Calculated properties

| Formula | Space group | Method | Result |
|---|---|---|---|
| BaNiS3 | P63/mmc | WC | calculated VBM–CBM gap 0.00 eV |
| TaMo8 | I4/mmm | EAM (force field) | min. optical phonon freq. at Γ (imag. as negative) 112.6 cm-1 |